First-principles data

HSE06 hybrid DFT gives the (Li_Zn–V_Zn) defect complex in zincite (zinc(II) oxide) (charge -1, spin 1, about C1 symmetry, nucleus: Li with 4 O at 1.92 to 1.99 Å, part of the defect, 1.99 Å from the atom with the most spin) an isotropic hyperfine constant a(⁷Li) of -1.47 MHz, a ⁷Li dipolar hyperfine coupling T (A∥ = a_iso + 2T) of 1.45 MHz, a quadrupole coupling constant χ(⁷Li) of -0.14 MHz, an atomic spin population (Voronoi partitioning) of -0.002 electrons and a l = 1 component of the spin population in the atom's PAW sphere of -0.001 electrons.
HSE06 + a hydrogenic model with r²SCAN's band mass predicts that the point defect Ag_i in 1T-hafnium disulphide (remark: a lower state may be missing; less sure for a partly filled d or f shell; this method missed its lab check) has a (+/0) CTL above the VBM of 1.84 eV and a (+/0) CTL below the CBM of 0.02 eV.
ωB97M-V//r²SCAN+rVV10 gives InMe3 adsorbed on zinc-blende ZnS(110), with one H2S for each top Zn, a third of them split into SH and H (adsorbed without dissociation, 0.82/nm²) (remark: not checked against measurements) an adsorption energy, negative when adsorption is favourable of -0.91 eV.
harmonic transition-state theory on RPBE//rev-vdW-DF2 predicts that the reaction Ru(cymene)(chd)* → Ru(cyclo[C(CH(CH3)2)CHCHC(CH2)CHCH])(chd)* + H* on Ru(0001) precovered with 5.0 O per nm² (1.59 nm² cell, chd: 1,3-cyclohexadiene, cymene: p-cymene) (remark: any barrier to entering the layer is left out; may be too fast, as any rise to the separated fragments isn't counted) has a base-10 logarithm of the reaction probability per incident gas molecule at 300 °C, if not blocked by the layer of -21.6.
HSE06 hybrid DFT predicts that the (Ga_Mg–Li_Mg) defect complex in B1 magnesia (charge -1, spin 1/2, about C2v symmetry, nucleus: O with 1 Ga at 2.03 Å, 4 Mg at 2.07 to 2.10 Å and 1 Li at 2.21 Å, 2.03 Å from the atom with the most spin, mean of 2 alike) (remark: this charge is never the stable one) has an isotropic hyperfine parameter a for ¹⁷O of -106 MHz, an anisotropic part b of the ¹⁷O hyperfine interaction (A∥ = a_iso + 2b) of -10.1 MHz, an e²qQ/h for ¹⁷O of -2.18 MHz, an asymmetry parameter of the electric-field-gradient (EFG) tensor of 0.45, an atomic spin population (Voronoi partitioning) of 0.066 electrons and a s-projected spin magnetization within the atom's PAW sphere of 0.011 electrons.
r²SCAN ΔSCF gives an In atom (with a share of the trapped electrons; neighbours O at 2.05, 2.19 and 2.27 Å; nearest metal In at 2.91 Å; 1.8 Å from the defect) at an O vacancy with one H 2.5 Å away (charge -1; as H on metal; the missing O was bonded to 2 In, 1 Ga and 1 Zn; the metals nearest to the vacant site are In at 1.8 Å, In at 1.9 Å, Ga at 2.3 Å, Zn at 2.5 Å and Zn at 3.7 Å) in amorphous InGaZnO_x (In/Ga/Zn molar ratio 1/3/2) (remark: not checked against measurements; a learned potential made the glass; metals trap two of the electrons, and in HSE06 such forms are almost never as stable as charge +1; without the cell's charged background, about 0.2 eV higher per unit of positive charge) an In 3d chemical shift in binding energy, referenced to the average of all In sites in the defect-free film of -0.47 eV.
HSE06 ΔSCF on r²SCAN geometries gives an O atom (neighbours Ga at 1.86 Å (which has 4 O), Zn at 1.96 Å (4 O), In at 2.07 Å (5 O)) in amorphous InGaZnO_x (In/Ga/Zn molar ratio 4/1/1) (sample 7, generated by quenching, no defect introduced) (remark: not checked against measurements; a learned potential made the glass) an O 1s chemical shift in binding energy, referenced to the average of all O sites in the defect-free film of 0.36 eV.
r2SCAN meta-GGA predicts that Re migration by the vacancy mechanism in TiSi2 (Cmcm) (on Ti's site, paired with a vacancy of Ti, axes a < c < b) (remark: not checked against measurements) has a vacancy–solute binding energy, positive for attraction of 0.37 eV.
rev-vdW-DF2 gives CH3CHCHCH2 adsorbed on the Rh(100) surface a net QTAIM charge on the adsorbate of -0.07 e, a change in work function due to adsorption of one adsorbate per 1.16 nm² of -0.66 eV and a highest-frequency harmonic mode of the adsorbate of 3042 cm⁻¹.
r²SCAN+rVV10 on rescaled r²SCAN geometries predicts that F trapped at a vacancy of Si in ZrSi2 (Cmcm) (the lowest of the inequivalent Si sites) (remark: not checked against measurements) has a log₁₀ c_v for 50% F trapping at 100 °C (c_v in vacancies per host atom) of -27.5, a log₁₀ c_v for 50% F trapping at 400 °C (c_v in vacancies per host atom) of -15.6 and a log₁₀ c_v for 50% F trapping at 800 °C (c_v in vacancies per host atom) of -10.1.
r2SCAN meta-GGA predicts that Ir diffusion via vacancies in tungsten monocarbide (WC) (#187) (occupying the W lattice site, associated with a missing W atom) has a Q_B(Ir, TS) from Bader charge analysis of 0.43 e, a magnetic moment of Ir at the transition state of 0 Bohr magnetons, a defect relaxation volume in the saddle-point configuration of 1.2 Å^3 and a minimum Ir-C distance at the transition state of 1.88 Å.
HSE06 hybrid DFT predicts that the (Mg_Al–V_Al) defect complex in wurtzite aluminium nitride (#186) (charge -1, spin 3/2, about Cs symmetry, nucleus: Al with 4 N at 1.87 to 1.89 Å, 3.74 Å from the atom with the most spin, mean of 2 alike) (remark: the isotropic part lacks core polarization) has a smallest-magnitude principal value of the ²⁷Al hyperfine tensor of -8.14 MHz, an intermediate-magnitude principal value of the ²⁷Al hyperfine tensor of -9.14 MHz and a largest-magnitude principal value of the ²⁷Al hyperfine tensor of -9.30 MHz.
RPBE on r²SCAN geometries gives the point defect Ca_Al in platinum dialuminide (PtAl2) (#225) (chemical potentials bounded by the elemental phases or spontaneous vacancy formation, competing compounds not considered) (remark: not checked against measurements) a solution energy of Ca under Pt-rich conditions, relative to bulk Ca of -0.18 eV and a solution energy of Ca under Al-rich conditions, relative to bulk Ca of 1.14 eV.
DFT (PBEsol) gives the band of the antisymmetric deformation of CH3 bonded to Si (the lower in wavenumber of 2 such; 5 modes per cell) at the reacting site after the step SiMe3Cl → SiMe3* + Cl* on bare α-Al2O3(0001) (1.4 nm² cell) (remark: not checked against measurements; other bonds also changed, which the equation doesn't show; the product may have lower forms; rough, from few k-points) an infrared intensity per cell, sum of the two in-plane polarizations of 17 km/mol.
r²SCAN+rVV10//rev-vdW-DF2 predicts that the reaction SiH3Cl* → SiH2Cl* + H* on Ru/Si-terminated CsCl-type RuSi(110) precovered with 2.1 tmm per nm² (0.97 nm² cell, tmm: trimethylenemethane) (remark: not checked against measurements; it may split as it lands) has an energy of reaction with all species adsorbed separately of -0.19 eV.
BEEF-vdW on rev-vdW-DF2 geometries predicts that an ordered monolayer of the carboxylic acid C7H5F9O2 (R-COOH → RCOO* + ½ H2, R = 1H,1H,2H,2H-perfluorohexyl) on pristine Mo(110) (coverage 3.58 molecules nm⁻², 1 per surface cell) (remark: not checked against measurements; a carboxylate has bent over, and binds through its carbon too) has a reaction energy per molecule relative to the uncoated surface and gas-phase molecules (negative = favorable) of -2.23 eV.
RPBE//rev-vdW-DF2 gives SiH3CH3/CH3-covered tetragonal MoSi2(112) (Si-terminated, 6.5 CH3/nm²) (supercell area of 1.24 nm²) (remark: the same calculation in rev-vdW-DF2 missed its lab check on clean surfaces; the surface itself rearranges; the layer rearranges into a lower form than its reference; may include a further rebuilding of the surface) a surface binding energy of the adsorbate, E_b (negative if bound) of 0.14 eV and a coverage-induced change in adsorption energy from the clean surface (positive if weaker) of 0.00 eV.
optB88-vdW//rev-vdW-DF2 gives the formation of Mo(NH2)I2* and HI* from Mo(NH2)(HI)I2* on the Mo/N-terminated (001) facet of β-phase Mo2N (remark: this method puts whole depositions too far uphill; close to its periodic image, so may depend on the cell's size; the program warned about an electronic state) an energy of reaction with all species adsorbed separately of -0.30 eV.
HSE06 on r²SCAN+rVV10 geometries predicts that tetragonal (P42/nmc) ZrO2:In with In at a cation-site fraction of 6.25% and compensating V_O at an O-site fraction of 1.56% (epitaxially strained to the (001) plane of the polar phase at 0% biaxial strain, in its own lowest-energy orientation, single Zr30In2O63 SQS) (remark: the same calculation in r2SCAN+rVV10 missed its lab check) has a total energy relative to the ferroelectric orthorhombic (Pca2_1) film of 24.8 meV per formula unit.
ωB97M-V//r²SCAN+rVV10 gives the reaction Zr(C2H5)3* + F* → Zr vacancy + ZrF(C2H5)3(g) at a top Zr atom (originally bonded to 6 F; already out on the surface, 6.4 Å from its lattice site) on F-terminated m-ZrO2(-111) (18.0 F nm⁻²) (for a reconstructed variant of the surface, lateral cell area 1.33 nm²) (remark: not checked against measurements; the last uptake includes an O atom's return to its site; the surface has many rebuilt forms, and lower ones may exist; the surface is metastable, as it has a lower form) a ΔE_des of the etch product of 2.62 eV.
LAK on r²SCAN geometries predicts that an O atom (bonded to 4 In; 2.85 Å from the defect) at an O vacancy holding one H (charge +1; as H on metal; the missing O was bonded to 2 In and 1 Zn; nearest metals Zn at 1.9 Å, In at 2.2 Å, In at 2.6 Å, Zn at 2.7 Å and In at 3.3 Å) in amorphous oxide of In and Zn in the atomic ratio 5:1 (remark: such values missed their lab check; a learned potential made the glass; includes a lasting rearrangement of the glass) has a ¹⁷O QCC (C_Q) of 3.82 MHz.
r2SCAN meta-GGA predicts that an N atom (bonded to 1 H at 1.04 Å and 3 Ti at 2.14 to 2.16 Å; bonded to the added H; 4.2 Å into the electrode from the electrode's other outer plane) at interstitial H (3.6 Å into the electrode from the electrode's outer plane) in a stack of TiN(001)/a-Al2O3/TiN(001) stack (remark: one small model of the interface; the stack has a lower, rebuilt form) has a net atomic charge of N from Bader analysis of the ground state of -1.61 e.
PBEsol on r²SCAN geometries gives Cd diffusion via vacancies in zirconium mononitride (ZrN) (#225) (occupying the Zr lattice site, associated with a missing Zr atom) (remark: not checked against measurements) a vacancy–solute binding energy, positive for attraction of 0.05 eV.
r²SCAN+rVV10 predicts that a 5-atom Pt cluster on the hydroxylated m-HfO2 (-111) surface, with terminal and bridging OH coverages of 2.3 and 2.3 nm⁻² (most stable three-dimensional or standing geometry) has a shortest Pt-Pt bond length in the cluster of 2.49 Å, a shortest adsorbate–O(surface) distance of 2.03 Å, a Q_Bader of the cluster of -0.23 e, a net spin magnetization of the cluster by Hirshfeld partitioning of 0.0 Bohr magnetons and a binding energy of the cluster to the surface, relative to the free cluster in the same frozen geometry (positive if bound) of 7.15 eV.